Calculated properties

When non-crystalline Si-Al-Mg-B-O-N (cation ratio Si:Al:Mg:B = 35:26:23:16, N/(N+O) = 0.47) is calculated with r2SCAN+rVV10 (remark: a learned potential made the glass), the mean bond length is 1.809 Å and the formation energy is -2.07 eV/atom.
When non-crystalline BKSiAlOx (B:K:Si:Al = 43:26:22:9) is calculated with r2SCAN+rVV10 (remark: a learned potential made the glass), the mean bond length is 2.097 Å and the formation energy is -2.68 eV/atom.
We ran r2SCAN+rVV10 on non-crystalline BNaOx (B:Na = 70:30) (remark: a learned potential made the glass) and found that its mean bond length is 1.844 Å and its formation energy is -2.47 eV/atom.
We ran r2SCAN+rVV10 on amorphous Si50Na26B24 oxide (remark: a learned potential made the glass) and found that its mean bond length is 1.841 Å and its formation energy is -2.73 eV/atom.